Calculated properties

| compound | space group | functional | result | experiment |
|---|---|---|---|---|
| trigonal ordered CuTe0.2S0.8 | No. 164 | HSE06+D3 | ρ_calc 5.39 g/cm^3 | - |
| orthorhombic Hf3Si5 | No. 63 | r2SCAN meta-GGA | ρ_calc 8.76 g/cm^3; E_hull (compound itself excluded from the hull) 203 meV/atom; energy of cohesion 5.74 eV atom⁻¹; density of states at the Fermi level 0.49 per eV per atom | - |
| orthorhombic InRuCaGe2 | No. 62 | r2SCAN meta-GGA | ρ_calc 6.44 g/cm^3; E_hull (compound itself excluded from the hull) 74 meV/atom; energy of cohesion 4.13 eV atom⁻¹; density of states at the Fermi level 0.43 per eV per atom | - |
| rhombohedral MoFe3O6 | No. 146 | r2SCAN+U | ρ_calc 5.60 g/cm^3; E_hull (compound itself excluded from the hull) 33 meV/atom | - |
| BaSrFeWO6 | Cm | r2SCAN+U | ρ_calc 7.06 g/cm^3; E_hull (compound itself excluded from the hull) 12 meV/atom | - |
| monoclinic Ni4CuO5 | No. 12 | r2SCAN+U | ρ_calc 6.82 g/cm^3; E_hull (compound itself excluded from the hull) 39 meV/atom | - |
| PdH | Fm-3m | r2SCAN+rVV10 | ρ_calc 10.47 g/cm^3; E_hull (compound itself excluded from the hull) 38 meV/atom; energy of cohesion 3.47 eV atom⁻¹; density of states at the Fermi level 0.22 per eV per atom | cohesive energy = 3.29 eV per atom |
| SnGe | P21/m | r2SCANh | ρ_calc 5.59 g/cm^3; E_hull (compound itself excluded from the hull) 53 meV/atom | - |
| cubic RhLu3O6 | No. 206 | r2SCAN+rVV10 | ρ_calc 9.18 g/cm^3; E_hull (compound itself excluded from the hull) 92 meV/atom; energy of cohesion 6.73 eV atom⁻¹ | - |
| rhombohedral OsFeMg2O6 | No. 146 | r2SCAN+U | ρ_calc 6.28 g/cm^3; E_hull (compound itself excluded from the hull) 17 meV/atom | - |
| Th3P4-type Ti3N4 | I-43d | r2SCAN meta-GGA | ρ_calc 5.18 g/cm^3; energy of cohesion 6.22 eV atom⁻¹ | - |
| Ca3TbAlTi3O12 | Pc | HSE06 hybrid DFT | ρ_calc 4.91 g/cm^3; E_hull (compound itself excluded from the hull) 6 meV/atom | - |
| tetragonal CaB3Te | No. 139 | r2SCAN+rVV10 | ρ_calc 3.90 g/cm^3; energy of cohesion 5.38 eV atom⁻¹; density of states at the Fermi level 0.057 per eV per atom | - |
| triclinic NbLa2Ba2As5 | No. 2 | r2SCAN meta-GGA | ρ_calc 5.24 g/cm^3; E_hull (compound itself excluded from the hull) 239 meV/atom; energy of cohesion 4.45 eV atom⁻¹ | - |
| CuMnO2 | C2/m | r2SCAN meta-GGA | ρ_calc 5.46 g/cm^3; E_hull (compound itself excluded from the hull) -9 meV/atom; energy of cohesion 4.72 eV atom⁻¹ | density = 5.46 g/cm³ (crednerite, calculated from X-ray cell) |
| tetragonal IrFeV2 | No. 131 | r2SCAN meta-GGA | ρ_calc 10.99 g/cm^3; E_hull (compound itself excluded from the hull) 56 meV/atom; energy of cohesion 5.66 eV atom⁻¹; density of states at the Fermi level 0.52 per eV per atom | - |